LiTi2PbO6 (space group C2/c); DFT (PBEsol); volume per atom: 13.6 Å³/atom
CaMg3La2Ni4 (space group C222); DFT-LDA; density of electronic states g(E) within roughly 0.2 eV on either side of the Fermi level: 0.643 states/eV per atom
CsKSnF6 (space group P312), with the lattice vectors of CsTlSnF6; PBEsol+D3(BJ) (remark: doubtful: it relaxed to a cell whose proportions differ from the given one's by over 8%); calculated band gap Eg: 5.10 eV
Mn6SiC2F6 (space group P-31m); r²SCAN+rVV10; net magnetization: 1.60 μ_B/atom
IrAl8 (space group I4/mmm); r2SCAN meta-GGA; volume per atom: 15.2 Å³/atom
Ca2BiInS5 (space group Cmc21); M08-HX; calculated band gap Eg: 4.87 eV
Ru3Rh2Co7 (space group P3m1); PET-OMat-S (machine-learned potential); volume per atom: 12.3 Å³/atom
C10H6O6 (space group C2/c); HSE06+D3(BJ); lowest ω_opt(Γ) (< 0 if imaginary): 49.66 cm-1